Simulation summary

Task: estimate the rev-vdW-DF2 result for the band of the symmetric C-H stretch of CH3 bonded to Si (one mode per cell) at the reacting site before the step SiMe3* → SiMe2* + Me* (earlier: SiMe3(NMe2) dissociates at its bond to NMe2) on bare Ru(0001) (1.0 nm² cell) (remark: such values missed their lab check in r2SCAN+rVV10).
Answer: harmonic frequency ω 2907 cm-1

Task: estimate the DD-PBE0 on HSE06 geometries result for Nb on Hf's site next to S on O's site in monoclinic HfO2 in P21/c (charge 0, spin 1/2, on the O site with 3 Hf at a mean 2.08 Å, about C1 symmetry, nucleus: O with 2 Hf at 2.07 to 2.08 Å and 1 Nb at 2.09 Å, 2.09 Å from the atom with the most spin) (remark: the sign means little, as η is near 1).
Answer: ¹⁷O nuclear quadrupole coupling e²Qq/h 2.32 MHz

Q: What does r2SCAN on r2SCAN+rVV10 geometries give for an O atom (in C3NiO3; bonded to C) of the adsorbed product of the step Ni(CO)4 → Ni(CO)3* + CO* on clean (110) surface of tungsten (adsorbate coverage of 0.88 per nm²) (remark: the product may have lower forms; a charge-transfer final state, so the main line may lie higher)?
A: The Q_Bader of O (final state, incl. core-hole charge) is -0.72 e and the adsorbate's uptake of Bader electrons in response to core ionisation (overstates the charge transfer) is 0.91.

Q: What does DD-PBE0 on HSE06 geometries give for the (Sc_Hf + Sr_Hf) complex in HfZrO4 in Pc (polar orthorhombic phase, Hf and Zr in alternate (001) planes, charge 0, spin 1/2, about C1 symmetry, nucleus: O with 2 Hf at 2.04 to 2.13 Å and 1 Zr at 2.16 Å, 4.56 Å from the atom with the most spin) (remark: a lower, rearranged state exists)?
A: The isotropic hyperfine parameter a for ¹⁷O is -2.49 MHz, the axial component of the ¹⁷O hyperfine tensor, (A∥ − A_iso)/2 is -2.94 MHz, the ¹⁷O nuclear quadrupole coupling e²Qq/h is 1.42 MHz and the ∫(ρ↑ − ρ↓) dV over the atom's Voronoi cell is 0.016 electrons.

Q: What does r2SCAN+rVV10 give for the band of the Si-O stretch of OH bonded to Si (mixed with the motion of the slab's own bonds; one mode per cell) at the reacting site before the step O-HfCl3* + MeOH → O-HfCl2(OMe)* + HCl (earlier: HfCl4 binds at O-H and loses Cl as HCl) on OH-terminated α-cristobalite SiO2(101) with 4.9 single Si-OH groups per nm² (A_cell = 1.6 nm²) (remark: not checked against measurements)?
A: The surface-normal component of the infrared intensity per cell is 10 km/mol.

Task: estimate the r2SCAN+rVV10 result for silicon (111) surface, initially bare with a (2×2) adatom and rest-atom structure, with 3.9 × 10¹⁴ Cl atoms/cm² adsorbed (A = 1.53 nm² per surface cell).
Answer: number of back bonds broken in the simulation cell 0

Task: estimate the PBEsol on rescaled r2SCAN geometries result for C at a vacancy trap on the W sublattice of cubic WN in Pm-3m (C–W coordination number 5, E_f(V_W) included, reference states: diamond and elemental W) (remark: not checked against measurements).
Answer: E_sol (no ZPE) 3.74 eV

Q: What does RPBE//r2SCAN+rVV10 give for the reaction MoCl5 → MoCl4* + Cl* (dissociative adsorption) on bare Pt(111) (1.07 nm² cell) (remark: r2SCAN+rVV10 missed its lab check on barriers; its electronic state is in doubt)?
A: The activation energy with respect to the adsorbed reactant is 0.07 eV, the apparent barrier referenced to separated reactants is -0.34 eV and the reverse barrier height E_b,rev is 0.07 eV.

Q: What does LAK on r2SCAN geometries give for an O atom (bonded to 1 Ga and 3 Zn; 3.66 Å from the defect) at interstitial H (charge -1; as a hydroxyl; nearest metals Zn at 2.3 Å, Zn at 2.4 Å, Ga at 2.6 Å, Zn at 2.6 Å and In at 3.0 Å) in a-In–Ga–Zn–O with cation ratio In:Ga:Zn = 1:3:6 (remark: such values missed their lab check; a learned potential made the glass; metals trap two of the electrons, and in HSE06 such forms are almost never as stable as charge +1; includes a lasting rearrangement of the glass)?
A: The oxygen-17 quadrupolar coupling C_Q is -2.92 MHz.

Task: estimate the B3LYP-D4/C-PCM result for the Mo-O bond cleavage of cluster MoO2(OH)-OMoO2OH (modelling MoO3) by aqueous oxalic acid (extra explicit waters: 3, etchant: 1 M, path: new group binds to the metal first) (remark: this method missed its lab check; rough, as its top isn't a saddle; the metal has fewer neighbors than in many solids, so may react far more easily than its film; the metal may hold too few waters; ωB97M-V's barriers on metals are below measured ones; forms with a further bridge, which can be much lower, were left out).
Answer: ΔG(lower → upper point) at T = 25 °C using the barrier-determining pair from ωB97M-V 40.2 kJ mol⁻¹

Q: What does HSE06 on r2SCAN geometries (VASP) give for Mn substituting for Ga at the (110) antiphase boundary in cubic GaAs in F-43m (with an in-plane translation away from the ideal structure, q = -1) (remark: not checked against measurements; the reference site may not be converged)?
A: The E_seg at the site nearest the fault plane, negative for binding is 0.521 eV and the segregation energy at the lowest-energy site near the fault (negative = bound) is -0.090 eV.

Q: What does harmonic transition-state theory on rev-vdW-DF2 give for the reaction Al(N(CH3)2)3* → Al(N(CH3)2)2* + N(CH3)2* on Al-terminated RuAl(100) precovered with 3.1 N(CH3)2 per nm² (lateral cell area: 1.61 nm²) (remark: this method missed its lab check on clean surfaces' barriers; the layer rearranges into a higher form than its reference, and a lower one may exist; the search may have missed a lower arrangement of the layer; any barrier to entering the layer is left out; may be too fast, as any rise to the separated fragments isn't counted)?
A: The base-10 logarithm of the reaction probability per incident gas molecule at 300 °C, if not blocked by the layer is 0.0.

Q: What does rev-vdW-DF2 give for an ordered monolayer of the phosphonic acid C11H25O3P (R-PO(OH)2 → RPO3H* + ½ H2, R = undecyl) on bare Au(111) (3.92 molecules per nm², 2 per cell) (remark: not checked against measurements; without the herringbone reconstruction)?
A: The average reaction energy per adsorbate (uncoated surface and gas as reference, negative = favourable) is -1.23 eV, the reaction energy per unit area relative to the uncoated surface and gas-phase molecules (negative = favorable) is -4.8 eV/nm² and the φ (uncoated substrate) is 5.49 eV.

Task: estimate the PBEsol (partly with r2SCAN force constants) + T-matrix result for the Sb_Al defect in corundum (Al2O3) (charge-neutral) (remark: not checked against measurements).
Answer: lowest phonon resonance frequency (sharp or broad resonance) in the scattering phase shifts 3.6 THz

Task: estimate the LAK with a full core hole on r2SCAN geometries result for an O atom (neighbours Ga at 1.83 Å (which has 4 O), In at 2.10 Å (6 O), In at 2.20 Å (6 O)) in a-In–Ga–Zn–O with cation ratio In:Ga:Zn = 3:2:1 (non-defective cell, melt-quench realization 2, spectrum broadened by 1 eV, photon energies calibrated using the experimental ZnO peak) (remark: such values missed their lab check; a learned potential made the glass).
Answer: photon energy at which the O K-edge absorption cross section first reaches 0.25 Mb 531.98 eV, center of mass of the O K-edge XAS spectrum between 528 and 548 eV 538.13 eV, E_peak (O K-edge XAS, peak 1 of 3) 534.1 eV, O K-edge XAS peak position (peak 2 of 3) 538.3 eV and O K-edge absorption peak energy (3rd of 3 peaks) 541.2 eV

Q: What does PBEsol give for diffusion of the pair of substitutional Al and a vacancy on Si sites along the (011) twin boundary in C54 TiSi2 (with a the shortest axis and c the longest) (remark: not checked against measurements)?
A: The ΔE_seg (reference: same defect in bulk TiSi2, negative = segregation favored) is -0.45 eV.